Computed values

transition-state theory on optB88-vdW//r2SCAN+rVV10 (no better than guessing on published processes) run on bare Mo(110) versus amorphous SiO2 with 4.1 OH per nm², initial uptake of MoO2Cl2 after the inhibitor 2,2,6,6-tetramethyl-3,5-heptanedione (enol) (100 Pa; a layer with a one-molecule gap in each cell wherever it stays), precursor at 10 Pa (remark: r2SCAN+rVV10 missed its lab check on sticking probabilities; first steps on ideal surfaces, not a film's selectivity; one patch of a glass that a learned potential made; the slab has a lower form; this approach missed its lab check on selectivity; uptake on Mo(110) may be too high; uptake on SiO2 may be too low) finished: log10 of the ratio of the uptake rate on Mo(110) to that on SiO2 at 250 °C = 0.9, log10 of the ratio of the uptake rate on Mo(110) to that on SiO2 at 400 °C = 1.7, log10 of the ratio of the uptake rate on Mo(110) to that on SiO2 at 550 °C = 2.2